Simulation summary

[DFT-r2SCAN] non-crystalline niobium-oxygen (28.6 at.% Nb and 71.4 at.% O), Na in an interstitial position, mean across sites (remark: the same calculation in HSE06 failed its lab check; a learned potential made the glass): transition level above valence band (+1/0) = 3.11 eV